First-principles data

formula & case & theory & remark & result \\
\hline
Si3N4(10-10) (P63/m) covered by MoO2(10-1) (P21/c) & - & r2SCAN+rVV10 & - & shortest distance across the interface 1.67 angstrom; interface dipole potential -1.28 eV \\
Pm-3m LaMg(110) on F-43m ZnS(110) & - & r2SCAN+rVV10 & - & shortest distance across the interface 2.86 angstrom; interface dipole potential -1.16 eV \\
P42/mnm IrO2(110) on Fm-3m NaBr(100) & - & r2SCAN+rVV10 & - & shortest distance across the interface 2.28 angstrom; interface dipole potential 1.64 eV \\
amorphous Al0.8Er0.2O1.09N0.27 on Si3Ge & - & dielectric-dependent PBE0 & a learned potential made the glass; this method failed its lab check; 4f levels left out & theoretical band-gap energy of the gate insulator 5.680 eV \\
GaN with an amorphous Hf0.7Zr0.3O1.45N0.36 overlayer & - & r2SCAN & a learned potential made the glass & mass density of the insulator 8.252 g/cm3; electronic contribution to the insulator's dielectric constant 5.001 \\
Ru(0001) on top of TiO2(001) (brookite type) & - & r2SCAN+rVV10 & this method failed a lab check: a work of adhesion's change between two substrates & reversible work per unit area to separate the interface into two free surfaces 1.55 J/m2; W_ad (capped at 2γ_metal) 1.55 J/m2; contact angle 121 ° \\
GaAsP (P fraction 0.5625)/InGaP (In fraction 0.1875) heterojunction on a (001) GaAs0.5625P0.4375 substrate & - & HSE06+SOC & - & conduction-band edge of In0.1875Ga0.8125P above that of GaAs0.4375P0.5625 -0.077 eV; valence-band edge of GaAs0.4375P0.5625 above that of In0.1875Ga0.8125P 0.221 eV; theoretical energy gap of GaAs0.4375P0.5625 1.963 eV; theoretical energy gap of In0.1875Ga0.8125P 2.108 eV \\
RbN3(001) (I4/mcm)/InAs(100) (F-43m) heterostructure & - & r2SCAN+rVV10 with HSE06 band edges & - & valence-band edge of RbN3 above that of InAs -1.76 eV; conduction-band edge of RbN3 above that of InAs 3.51 eV \\
P-4m2 HgCdTe2(001) [zincblende (100)] on F-43m InSb(100) & - & r2SCAN+rVV10 with HSE06 band edges & not checked against measurements & valence-band edge of HgCdTe2 above that of InSb -0.20 eV; conduction-band edge of HgCdTe2 above that of InSb 0.14 eV \\
InGaP (In fraction 0.25)/GaAsP (P fraction 0.625) heterojunction on a (001) GaAs0.125P0.875 substrate & - & HSE06+SOC & - & conduction-band edge of GaAs0.375P0.625 above that of In0.25Ga0.75P 0.045 eV; valence-band edge of In0.25Ga0.75P above that of GaAs0.375P0.625 -0.173 eV; theoretical energy gap of In0.25Ga0.75P 2.076 eV; theoretical energy gap of GaAs0.375P0.625 1.947 eV \\
Ga(010) on top of TiSi2(010) (C49 type) & - & r2SCAN+rVV10 & - & reversible work per unit area to separate the interface into two free surfaces 2.08 J/m2; W_ad (capped at 2γ_metal) 2.08 J/m2; contact angle 55 °; interlayer distance at the interface 1.78 angstrom \\
Pd_Ni substitutional defect at the interface between NiSi(101) and Si(111) & 1.95 × 10¹⁴ atoms per square centimeter & HSE06 & a nearly equal site gives another shift; an idealized interface; the same calculation in r2SCAN failed its lab check & energy of the interstitial configuration at the interface, measured from the primary interface site -0.02 eV; energy at the Ni site in the second atomic layer of NiSi relative to the main interface site 0.00 eV; energy at the Ni site in bulk NiSi relative to the main interface site 0.12 eV \\
Ta(O) alloy at 400 K & - & r2SCAN & - & Gibbs energy of GB segregation -1.443 eV; GB segregation energy at the energetically preferred site -1.336 eV; volume change per solute atom 6.415 Å3 \\
C substituting for Si at the ScSi(010)/Si(001) interface & 1.69 × 10¹⁴ atoms per square centimeter & r2SCAN & another sort of site lies lower; the Fermi level reaches a band edge; a lone dopant may differ; an idealized interface; this method failed its lab check & n-type Schottky barrier height 0.20 eV; hole barrier height 0.58 eV \\
ScAl3N4(010) (Cm) [wurtzite (11-20)]/GeSb2Te4(0001) (R-3m) heterostructure & - & r2SCAN+rVV10 with HSE06 band edges & - & valence-band edge of ScAl3N4 above that of GeSb2Te4 -1.50 eV \\
AlN(10-10) (P63mc) covered by SrPd5(11-21) (P6/mmm) & - & r2SCAN+rVV10 & - & shortest distance across the interface 2.08 angstrom; interface dipole potential -0.50 eV \\